First-principles data

Q: What does HSE06 give for a neutral missing oxygen atom (VO) in Ge<sub>3</sub>O<sub>2</sub>Sc<sub>4</sub>Y<sub>2</sub> [I4/mmm, no. 139] (33-atom cell, from the pure elements) (remark: doubtful: it includes the strain energy of another functional's geometry)?
A: The E<sub>f</sub> is 6.6 eV.

Task: estimate the PET-OMat-S (machine-learned potential) result for a neutral cobalt-on-molybdenum antisite defect (CoMo) (site 2 of 2) in Co<sub>3</sub>Mo<sub>2</sub>Rh<sub>3</sub> [P-6m2, no. 187] (24-atom cell, from the pure elements).
Answer: E<sub>f</sub> 0.9 eV

Q: What does PBEsol give for a neutral missing nickel atom (VNi) in Al<sub>2</sub>CaNi<sub>3</sub> [P6/mmm, no. 191] (36-atom cell, from the pure elements)?
A: The E<sub>f</sub> is 1.6 eV.

Q: What does HSE06 give for a neutral tellurium-on-platinum antisite defect (TePt) in Pt<sub>3</sub>SeTe<sub>5</sub> [P31m, no. 157] (27-atom cell, from the pure elements) (remark: doubtful: it includes the strain energy of another functional's geometry)?
A: The E<sub>f</sub> is 2.4 eV.

Task: estimate the HSE06 result for a neutral nitrogen-on-phosphorus antisite defect (NP) in Al<sub>3</sub>GaN<sub>3</sub>P [Amm2, no. 38] (64-atom cell, from the pure elements) (remark: doubtful: it includes the strain energy of another functional's geometry).
Answer: E<sub>f</sub> -2.9 eV

Task: estimate the r²SCAN+D3(BJ)-ATM result for a neutral missing indium atom (VIn) (site 2 of 2) in AlIn<sub>3</sub>Sb<sub>4</sub> [Amm2, no. 38] (32-atom cell, from the pure elements) (remark: doubtful).
Answer: E<sub>f</sub> 2.8 eV

Q: What does SevenNet-0+D3(BJ) (machine-learned potential) give for a neutral Se vacancy (site 2 of 4) in PbCd5S2Se4 [Cm] (36-atom cell, from the pure elements)?
A: The E<sub>f</sub> is 2.8 eV.

Task: estimate the optB88-vdW result for a neutral missing rhodium atom (VRh) in CaP<sub>3</sub>Rh<sub>4</sub> [P4/mmm, no. 123] (32-atom cell, from the pure elements) (remark: doubtful: it includes the strain energy of another functional's geometry).
Answer: E<sub>f</sub> 1.0 eV

Q: What does r2SCAN give for a neutral missing molybdenum atom (VMo) (site 3 of 3) in a sheet of Mo<sub>3</sub>NbS<sub>8</sub> (36-atom cell, from the pure elements)?
A: The E<sub>f</sub> is 6.9 eV.

Task: estimate the HSE06 result for a neutral Bi vacancy in InAu2Bi [Pm] (24-atom cell, from the pure elements) (remark: doubtful: it includes the strain energy of another functional's geometry).
Answer: E<sub>f</sub> 0.9 eV

Q: What does HSE06 give for a neutral missing tantalum atom (Va<sub>Ta</sub>) in CSiTaV [P-3m1, no. 164] (32-atom cell, from the pure elements) (remark: doubtful: it includes the strain energy of another functional's geometry)?
A: The E<sub>f</sub> is 3.2 eV.

Q: What does mBEEF give for neutral interstitial titanium (Ti<sub>i</sub>) in P<sub>2</sub>ScTi<sub>2</sub>Zr [I4mm, no. 107] (30-atom cell, from the pure elements) (remark: doubtful: it includes the strain energy of another functional's geometry)?
A: The E<sub>f</sub> is 5.6 eV.

Q: What does PBEsol give for a neutral missing selenium atom (VSe) in HgSe<sub>2</sub>Tl<sub>2</sub> [P2<sub>1</sub>/c, no. 14] (30-atom cell, from the pure elements)?
A: The E<sub>f</sub> is 0.9 eV.

Task: estimate the vdW-DF2 result for a neutral missing selenium atom (VSe) in Br<sub>6</sub>SeTl<sub>2</sub> [I4/m, no. 87] (36-atom cell, from the pure elements) (remark: doubtful: it includes the strain energy of another functional's geometry).
Answer: E<sub>f</sub> 2.9 eV

Q: What does HSE06 give for a neutral missing gallium atom (VGa) (site 2 of 3) in AgGa<sub>4</sub>Ir<sub>3</sub>La<sub>2</sub> [P-4m2, no. 115] (30-atom cell, from the pure elements) (remark: doubtful: it includes the strain energy of another functional's geometry)?
A: The E<sub>f</sub> is 2.2 eV.

Q: What does PET-OMat-S (machine-learned potential) give for a neutral Y vacancy (next to 4 Bi and 2 Sb) in Y4SbBi3 [P2/c] (32-atom cell, from the pure elements)?
A: The E<sub>f</sub> is 3.7 eV.